First-principles data

Formula  Symmetry  System  Functional  Result
Si5C  Cm  -  r²SCAN  near-Fermi-level density of states (DOS, window half-width ≈ 0.4 eV) 0.043 states/eV per atom
(110) ordered FrBr0.4I0.6 surface  C2/m  5.1 Å thick  HSE06  surface energy 0.15 J/m²
(11-20) Rh3Cu surface  R-3m  5.3 Å thick  r²SCAN  near-Fermi-level density of states (DOS, window half-width ≈ 0.2 eV) 1.794 states/eV per atom
Ti5Pt4Pd  P4/mmm  neutral Pd-on-Pt antisite (site 1 of 2), 40-atom cell, from the pure elements  SevenNet-l3i5 (machine-learned potential)  formation energy E_f 0.66 eV